Simulation summary

(110) face of tungsten with one niobium atom incorporated substitutionally in its first atomic layer by RPBE on rescaled rev-vdW-DF2 geometries (remark: the same calculation in rev-vdW-DF2 missed its lab check on pure metals) => ΔE_sub (Nb from Nb(s), W to W(s)) -0.67 eV, energy of the impurity at this site relative to the same kind of site 4.4 Å deep (negative means more stable here) -0.29 eV
substitutional Ag at a top-layer Al site of the Al-terminated Al3Ti(110) surface by BEEF-vdW on rescaled rev-vdW-DF2 geometries (remark: the same calculation in rev-vdW-DF2 missed its lab check on pure metals) => ΔE_sub (Ag from Ag(s), Al to Al(s)) 0.50 eV, energy of the impurity at this site relative to the same kind of site 5.4 Å deep (negative means more stable here) -0.70 eV
Si in place of one N atom 2.4 Å below the N-terminated ε-TaN(10-11) surface by rev-vdW-DF2 (remark: this method missed its lab check on pure metals) => substitution energy (Si taken from solid Si, N returned to gaseous NH3 minus 3/2 H2) 5.24 eV, energy of the impurity at this site relative to the same kind of site 4.8 Å deep (negative means more stable here) -0.51 eV
Mo in place of one Si atom in the top plane of the Si-terminated hexagonal MoSi2(10-11) surface by rev-vdW-DF2 (remark: this method missed its lab check on pure metals) => ΔE_sub (Mo from Mo(s), Si to Si(s)) 1.81 eV, energy of the impurity at this site relative to the same kind of site 4.5 Å deep (negative means more stable here) -0.45 eV